{"compound": "one H2 molecule on free-standing monolayer 1H-WS2 with two S vacancies, one in each face and as close as they can be", "method": "r2SCAN+rVV10", "remark": "r2SCAN+rVV10 missed its lab check on the few such cases measured; the molecule can also react with the sheet", "adsorption energy (in its physisorption well, negative if bound) [eV]": -0.067}
{"compound": "clean cubic TaN(100) in a distorted geometry", "system": "N atom (bonded to 2 C, and to Ta of the surface) of intact adsorbed pyridine, at a coverage of 0.65/nm²", "method": "PBEsol ΔSCF on r2SCAN+rVV10 geometries", "remark": "not checked against measurements; the thin slab distorts; the surface is metastable, as it has a lower form; the slab is probably too thin, so it may be 0.4 eV off", "core-level N 1s binding-energy shift (relative to N bonded to 2 C in gaseous pyridine, after adding the adsorbate-free surface's work function) [eV]": -2.79}
{"compound": "the gas-phase reaction Rh(EtCp)(cod) → Rh(cyclo[C(CH2)CHCHCHCH])(cod) + CH3", "system": "cod: 1,5-cyclooctadiene", "method": "RPBE//PBE0-D3(BJ)", "remark": "not checked against measurements", "reaction enthalpy at 298 K [kJ/mol]": 272.4}
{"compound": "β-phase Si3N4 (0001) surface with areal densities of 6.0 NH2/nm² and 6.0 NH/nm²", "system": "band of the antisymmetric C-H stretch of CH3 bonded to Si (6 modes per cell) at the reacting site after the step N-H* + SiMe3Cl → N-SiMe3* + HCl, 1.5 nm² per periodic cell", "method": "PBEsol", "remark": "the product may have lower forms", "mean length of the stretching bonds [Å]": 1.104}
{"compound": "interstitial H near the a-SiO2/a-InGaZnO4 interface (model 2)", "system": "on the a-InGaZnO4 side, 5.0 Å from interface 1, bonds: 1 O at charge +1, 2 In at charge -1", "method": "TASK", "remark": "one site in one model; one charge is only metastable; the glass itself may hold the carrier; the same calculation in HSE06 missed its lab check", "transition level above valence band of amorphous InGaZnO4 (+1/-1) [eV]": 2.60}
{"compound": "a-InGaZnO (In:Ga:Zn = 3:1:2)", "system": "O atom (bonded to 3 In and 1 Ga; 2.89 Å from the defect) at an O vacancy holding one H (charge -1; as H on metal; the missing O was bonded to 2 In, 1 Ga and 1 Zn; nearest metals Ga at 1.9 Å, Zn at 1.9 Å, In at 2.1 Å, In at 2.3 Å and In at 3.7 Å)", "method": "LAK on r2SCAN geometries", "remark": "such values missed their lab check; a learned potential made the glass; metals trap two of the electrons, and in HSE06 such forms are almost never as stable as charge +1", "quadrupole coupling C_Q of ¹⁷O [MHz]": 3.57}
{"compound": "amorphous SiO2 with an areal OH density of 4.1 groups/nm²", "system": "reaction O-H* + SiCl4 → O-SiCl3* + HCl (first ligand exchange), in-plane supercell area 1.45 nm²", "method": "RPBE//r2SCAN+rVV10", "remark": "not checked against measurements; one patch of a glass that a learned potential made", "adsorption energy before reaction (negative if bound) [eV]": 0.26, "reaction energy (from the separated reactants to the separated products) [eV]": 0.02, "reaction energy (from the separated reactants to the separated products, at the best site found) [eV]": -0.02, "reaction energy (from the separated reactants to the adsorbed products, before desorption) [eV]": 0.09, "desorption energy of the gaseous product [eV]": -0.08}
{"compound": "a-InGaZnO4 at a low density of 5.24 g/cm³", "system": "Ga atom (bonded to 4 O; 2.33 Å from the defect) at interstitial H (charge -1; as a hydroxyl; nearest metals Ga at 2.3 Å, Zn at 2.6 Å, Ga at 2.7 Å, Ga at 3.0 Å and In at 3.6 Å)", "method": "HSE06 on r2SCAN geometries", "remark": "such values missed their lab check; a learned potential made the glass; metals trap two of the electrons, and in HSE06 such forms are almost never as stable as charge +1", "quadrupole coupling C_Q of ⁷¹Ga [MHz]": 15.8}